First-principles data

compound, system, method, remark, result
tris(silyl)amine on bare Pd(111), "coverage 0.95 per nm², reacted: split into Si3NH6 (on Pd) and 3 × H (on Pd), 3 Si-H bonds opened", r²SCAN+rVV10, this method missed its lab check, reactive adsorption energy from the gas (negative if exothermic) -6.27 eV
"hydroxylated MgO(111), with 13.1 bridging OH per nm²", "reaction O-H* + O-Mg(OH)* → (O)2Mg* + H2O (condensation; following O-H* + MgCp2 → O-Mg(C5H5)* + CpH and then O-Mg(C5H5)* + H2O → O-Mg(OH)* + CpH; the grafted Mg is bonded to one O and two OH of the surface), slab area 0.91 nm² per cell", rev-vdW-DF2//r²SCAN+rVV10, not checked against measurements; other bonds change too; the saddle may be that of another motion, "overall barrier (largest rise from any state to a later one, desorption included) 2.20 eV"
t-phase ZrO2 (space group P42/nmc) with 6.25 cation% Y and 6.25 cation% V, "stress-free, Zr28Y2V2O64 SQS supercell, one configuration", r2SCAN, not checked against measurements, shortest edge of the pseudocubic cell 5.101 Å; middle edge of the pseudocubic cell 5.127 Å; longest edge of the pseudocubic cell 5.224 Å
bixbyite In2O3, "(C_O–Ga_In) defect complex, charge +4, C1 symmetry, local vibrational mode: the 2nd highest of 3 found about its light atoms", r2SCAN, "its lab check passed, but had no case like this; the defect has a further local mode, which wasn't calculated", harmonic wavenumber 1392 cm-1; harmonic wavenumber (¹³C in place of ¹²C at the defect's C) 1361 cm-1
adsorbate-free Cu2O(111), "reaction CuCl(TMEDA)* + H* (on O) → Cu vacancy holding 1 H + CuCl(TMEDA)(g) (TMEDA = tetramethylethylenediamine) at a top Cu atom (originally bonded to 1 O), 1.24 nm^2 surface supercell", HSE06-D3(BJ)//r²SCAN+rVV10, not checked against measurements; another spin state is close in energy; its electronic state is in doubt, desorption energy of the etch product 3.35 eV
bare α-quartz SiO2(0001) closed by siloxane bridges, "etch step (*O)3SiF + H2O(g) → (*O)2SiF(OH) + *OH (H2O breaking the Si-O back bond; once the site has reacted with 1 HF), supercell cross-section 1.44 nm²", rev-vdW-DF2//r²SCAN+rVV10, r2SCAN+rVV10 missed its lab check on barriers, activation barrier (from the adsorbed state) 1.19 eV; transition-state energy (relative to the separated reactants) 0.94 eV; reverse barrier 0.86 eV; overall barrier (largest rise from any state to a later one) 1.19 eV
"amorphous multicomponent oxide with In, Ga and Zn cations in a mole ratio of 2:1:1", "O atom (bonded to 1 In and 2 Ga; to 1 In, 1 Ga and 1 Zn without the defect; 2.08 Å from the defect) at an O vacancy (charge +2; the missing O was bonded to 1 In, 2 Ga and 1 Zn; nearest metals Ga at 2.1 Å, Ga at 2.3 Å, In at 2.7 Å, Ga at 3.0 Å and Zn at 3.0 Å)", r2SCAN, "not checked against measurements; a learned potential made the glass; includes a lasting rearrangement of the glass; without the cell's charged background, about 0.2 eV higher per unit of positive charge; with the core hole its sign may differ", initial-state O 1s binding-energy shift (relative to its element's mean in the defect-free film) 0.38 eV; initial-state O 1s binding-energy shift (relative to the same atom without the defect) 0.24 eV
bare β-Si3N4(0001), "C atom (bonded to N and 3 C) of intact adsorbed Ta(NtBu)(NEt2)3, coverage 0.67 per nm²", r²SCAN on r²SCAN+rVV10 geometries, "the surface is metastable, as it has a lower form", "Bader charge of C (ground state) 0.47 e; Bader charge of C (with the core hole, counting its charge) -0.66 e; adsorbate's gain of Bader electrons with the core hole (which overstates the charge transfer) 0.14"
manganese-doped 4H-SiC (P6_3mc) containing 3.0×10²¹ cm⁻³ of substitutional Mn_Si (6.25% of that sublattice), "periodically repeated neutral dopants, k site coordinated by 4 C, r2SCAN lattice constants of the pristine host, site symmetry 3m, no SOC", TASK on r²SCAN geometries, "not checked against measurements; another form is close in energy, and other methods may prefer it", shift on doping of the lowest level into which the valence band edge splits (majority spin) -0.179 eV; spectral weight of the lowest level into which the valence band edge splits (majority spin) 73 %; shift on doping of the second-lowest level into which the valence band edge splits (majority spin) 2.010 eV; spectral weight of the second-lowest level into which the valence band edge splits (majority spin) 12 %
N on Si's site with added H near the interface of SiO2 on Si(001) (model 3), 0.8 Å into the amorphous SiO2 from interface 1, HSE06, one site in one model; includes a wider rearrangement of the stack; its rebonding leaves an atom further out short of a bond; not checked against measurements, passivation reaction energy (negative if exothermic) exchanging atoms with H2 molecules (Fermi level at mid-gap of Si) -0.91 eV
gaseous CuCl(NMe3), name: chloro(trimethylamine)copper, G0W0@ωB97X-D3(BJ)//ωB97X-D3(BJ), not checked against measurements, "binding energy of occupied level 13 (counted from the highest, with levels of like energy grouped) 22.3 eV; binding energy of occupied level 14 (counted from the highest, with levels of like energy grouped) 24.3 eV; binding energy of occupied level 15 (counted from the highest, with levels of like energy grouped) 30.2 eV"
[Pb(C6H4O2)(OH)]⁻ anion in water, "distorted trigonal pyramidal, singlet, ligand bound by 2 phenolic O; ligand, in any protonation state: catecholate", ωB97M-V/SMD//B3LYP-D4 with no outer waters, -, Wiberg bond order from Pb to the ligand's phenolic O 0.44; Wiberg bond order from Pb to hydroxide 0.54